Simulation summary

With r²SCAN on HSE06 geometries, we obtain for a Sc substitutional on Al in α-Al$_{2}$O$_{3}$ (R$\bar{3}$c, No. 167) (charge state +1, total spin 1/2, approximate point group C1) a net spin on all the Al atoms of -0.02 electrons, a net spin on all the O atoms of 1.02 electrons and a net spin on all the Sc atoms of 0.00 electrons.
Calculations on a Ga substitutional on Al paired with a N interstitial in wurtzite AlN (P6$_{3}$mc, No. 186) (+1 charge state, spin-1, near-Cs symmetry) with hybrid DFT (HSE06) yield a net spin on all the Al atoms of 0.12 electrons, a net spin on all the Ga atoms of 0.03 electrons and a net spin on all the N atoms of 1.85 electrons.